DFT results

Task: estimate the DFT-PBE result for Zn$_{2}$SiGeN$_{4}$ [Pc] (remark: doubtful: it includes the strain energy of another functional's geometry).
Answer: energy of mixing from ZnGeN2 and ZnSiN2 in the Pna21 structure 3.006 meV/atom